Compound, Space group, Theory, Remark, S1 exciton binding energy on the G₀W₀ band structure [eV]
AgCd₂GaS₄, "Pmn2₁, No. 31", the Wannier-Mott model (on r2SCAN's masses and permittivity), by the Wannier-Mott model, 0.053